formula	symmetry	method	mean nearest-neighbour (NN) distance of titanium for a coordination number of 9 [Å]	mean nearest-neighbour (NN) distance of molybdenum for a coordination number of 9 [Å]
monoclinic TiMo₃Ge₈	Pm, No. 6	r2SCAN	2.712	2.682